First-principles data

Calculations on the point defect Sn_{P} (site 1 of 3) in ordered GaP0.75As0.25 (R3m) (1 in every 12 substituted) with DFT (PBE) (remark: doubtful: the moment doesn't fit the electron count, so bands are partly filled on this k-mesh) yield a net μ_spin per cell of 0.555 μB and a maximum site-projected spin moment of 0.086 μB.